{"formula": "amorphous InGaZnO4 with a low mass density of 5.53 g cm⁻³", "case": "Ga atom (neighbours O at 1.79, 1.80, 1.89 and 1.93 Å; nearest metal In at 3.04 Å), defect-free, melt-quenched sample 5", "xc": "r2SCAN ΔSCF", "remark": "not checked against measurements; a learned potential made the glass", "core-level Ga 2p binding-energy shift (relative to its element's mean in the defect-free film) [eV]": 0.50}